Simulation summary

orthorhombic HfO₂ (Pca2₁, orthorhombic), O interstitial, charge +1, spin 1/2, about C1 symmetry, nucleus: Hf with 7 O at 2.03 to 2.25 Å, 4.56 Å from the atom with the most spin
functional: DD-PBE0 on HSE06 geometries
remark: this charge is never the stable one; the electron may be partly the host's own; the isotropic part lacks core polarization
isotropic hyperfine coupling constant of ¹⁷⁷Hf: 5.38 MHz
axial hyperfine constant b of hafnium-177 with A∥ = a + 2b: 0.91 MHz